amorphous In-Ga-Zn-O (In:Ga:Zn = 1:1:2), Zn atom (with a share of the trapped electrons; neighbours O at 1.95, 2.05 and 2.16 Å; nearest metal Ga at 2.39 Å; 3.61 Å from the defect) at an O vacancy holding one H (charge -1; as H on metal; the missing O was bonded to 1 Ga and 2 Zn; nearest metals Zn at 1.6 Å, Zn at 1.9 Å, Ga at 2.0 Å, Zn at 2.9 Å and Ga at 3.3 Å) by LAK ΔSCF on r2SCAN geometries (remark: not checked against measurements; a learned potential made the glass; it may ionize in a larger cell; metals trap two of the electrons, and in HSE06 such forms are almost never as stable as charge +1; without the cell's charged background, about 0.2 eV higher per unit of positive charge) => Zn 2p core-level binding energy shift relative to the Zn average in the defect-free film -0.08 eV
bare Co(0001), C atom (in C2H5S; bonded to 3 H and C) of reacted EtSH (split into C2H5S (on Co) and H (on Co)), coverage 1.19 per nm² by RPBE ΔSCF on r2SCAN+rVV10 geometries (remark: its lab check passed, but had no case like this; other products may be lower; the hole is probably overscreened in this small cell) => C 1s XPS peak position on a Fermi-referenced binding-energy scale calibrated with one measured line 284.86 eV